DFT results

crystal & space group & case & method & n(0) (IPA) & static birefringence Δn (IPA) \\
\hline
Rb2LiSbCl6 & No. 225 & gap: G0W0, wavelength: 589, thickness: 500 & r2SCAN with independent particles and G0W0's gap, at long wavelengths & 1.78 & 0.000 \\
Cd4TeSe3 & Pmm2 & gap: HSE06, wavelength: 589, thickness: 500 & r2SCAN with independent particles and HSE06's gap, at long wavelengths & 2.55 & 0.001 \\
scheelite-type BaMoO4 & I41/a & gap: HSE06, wavelength: 589, thickness: 500 & r2SCAN+U with independent particles and HSE06's gap, at long wavelengths & 1.93 & 0.029 \\
Zn$_{2}$MgTe$_{3}$ & Cc, no. 9 & gap: HSE06, wavelength: 365, thickness: 500 & r2SCAN with independent particles and HSE06's gap, at long wavelengths & 2.56 & 0.008 \\